monoclinic RhSi4O8N2Br (P21/m) (element: N) was studied in the Bethe-Salpeter equation for an X-ray absorption spectrum (on r²SCAN's bands), where its BSE absorption cross-section at the first N K-edge peak equals 10.46 Mb.

Within the Bethe-Salpeter equation for an X-ray absorption spectrum (on r²SCAN's bands), orthorhombic NF3 (Pnma) is found to have a BSE absorption cross-section at the first N K-edge peak of 22.79 Mb.

Zn(NO2)F3 (P63/m) was studied in the Bethe-Salpeter equation for an X-ray absorption spectrum (on r²SCAN's bands), where its BSE absorption cross-section at the first N K-edge peak equals 15.52 Mb.

hexagonal NdBN3H3 (P63/m) was studied in the Bethe-Salpeter equation for an X-ray absorption spectrum (on r²SCAN's bands), where its BSE absorption cross-section at the first N K-edge peak equals 2.21 Mb.

Within the Bethe-Salpeter equation for an X-ray absorption spectrum (on r²SCAN's bands), trigonal MgBe3NOF9 (P3c1) is found to have a BSE absorption cross-section at the first N K-edge peak of 17.15 Mb.

Nd(NO3)(OH)2 (P-1) was studied in the Bethe-Salpeter equation for an X-ray absorption spectrum (on r²SCAN's bands), where its BSE absorption cross-section at the first N K-edge peak equals 7.16 Mb.

Within the Bethe-Salpeter equation for an X-ray absorption spectrum (on r²SCAN's bands), monoclinic Ga3N2O2F11 (C2/m) is found to have a BSE absorption cross-section at the first N K-edge peak of 17.08 Mb.

Within the Bethe-Salpeter equation for an X-ray absorption spectrum (on r²SCAN's bands), orthorhombic ZnAlNOF6 (Pnma) (element: N) is found to have a BSE absorption cross-section at the first N K-edge peak of 14.13 Mb.